crystal  symmetry  case  theory  remark  result
InScAl2O6  Cm  -  r2SCAN  -  mean electron effective mass 0.41 electron masses
orthorhombic V₃AsP₂  Cmcm  -  PBEsol  -  density 5.900 g/cm³; mean distance to the nearest neighbour 2.387 Å; lattice constant a 9.468 Å; lattice constant b 5.449 Å; lattice constant c 6.322 Å; mean distance from P to its 6 nearest neighbours 2.390 Å
BaAg2SnS4  I222  Bi substituting for Sn, 1 in 4  r2SCAN  -  lattice constant a 6.864 Å; lattice constant b 7.251 Å; lattice constant c 8.193 Å; mean distance from the doped site to its 4 nearest neighbours 2.665 Å; change in volume per atom 0.424 %
tetragonal TiN  I4/mmm  under -0.75% of biaxial strain in the (001) plane  PBE  -  density of states within about 0.4 eV of the Fermi level 0.407 states/eV per atom
L10 PdAu  -  (110) surface plane, 8.0 Å film  r2SCAN  -  surface energy 1.48 J/m²
rutile-type MnF₂  -  (001) surface plane, 9.9 Å film  PBEsol  not the ground state  electron affinity 2.92 eV
NbMoN2  P-6m2  -  PET-MAD-S 1.6 (machine-learned potential)  -  formation energy -0.76 eV per atom
monoclinic Zr₂Hf₄C₅N  C2  -  PBEsol  -  density of states within about 0.4 eV of the Fermi level 0.159 states/eV per atom
BaMnAu2  P4/mmm  (110) surface, 9.7 Å film  PBEsol  -  net magnetic moment 1.13 μB per atom
rhombohedral Bi₂AlGaO₆  R3  -  PBE+D3(BJ)  -  volume 11.6 Å³ per atom
tetragonal CsAg₄Se₃  P4/mmm  selenium-site bromine (Br_Se) (4-fold site), 1 in 12  PBEsol  doubtful: it includes the strain energy of another functional's geometry  substitution energy -1.12 eV
rhombohedral Na₄BiSb₃Se₈  R3̄m  -  TPSS  doubtful: it includes the strain energy of another functional's geometry  energy of mixing from NaBiSe2 and NaSbSe2 in the Fd-3m structure 0.836 meV/atom